When Zn3Ba2Si2O9 (R3, no. 146) (temperature: 1200) is calculated with PET-MAD, by classical dynamics at 300 K, the coefficient of linear thermal expansion (CLTE) at 300 K from MD simulations using a universal machine-learning potential is 14.9 ppm/°C.
We ran r2SCAN+rVV10 on TaBO (P-3m1) and found that its enthalpy of formation is -1.65 eV atom⁻¹.
When Sn2BiAgSe4 (Cmmm, no. 65) is calculated with DFT-HSE06, the calculated electronic band gap is 0.00 eV.
We ran DFT-r2SCAN on Zn5Ba (Cmcm, no. 63) and found that its ρ is 6.54 g/cm^3, its E_hull (compound itself excluded from the hull) is -40 meV per atom, its E_coh is 1.83 eV atom⁻¹ and its density of states at the Fermi level is 0.37 per eV per atom.